First-principles data

Formula; Space group; Theory; Theoretical VBM–CBM gap [eV]
RbCaIrH6; F-43m; DSH; 6.03